| formula | symmetry | system | method | remark | magnetic moment per atom [μ_B/atom] |
|---|---|---|---|---|---|
| antifluorite K2ReBr6 | Fm-3m, no. 225 | +1.2% biaxial strain in the (001) plane | DFT (PBEsol) | not the ground state | 0.33 |
| Zr3MnO8 | Fmm2 | - | PBE+U | - | 0.00 |
| EuH2 | Fm-3m, no. 225 | - | HSEsol | - | 2.33 |
| huntite-type LaFe3B4O12 | - | +0.75% biaxial strain in the (0001) plane | PBEsol+U | not the ground state | 0.75 |
| Mn2HgCd | Fm-3m | - | DFT-LDA | - | 0.00 |
| MnHgSeTe | P3m1, no. 156 | - | DFT-LDA | not the ground state | 1.21 |
| Pd2Co3 | R-3m, no. 166 | +1.6% biaxial strain in the (001) plane | revPBE | - | 1.22 |
| Co3Al | P-3m1, no. 164 | -3% uniaxial strain along [11-20] | DFT (r2SCAN) | - | 0.00 |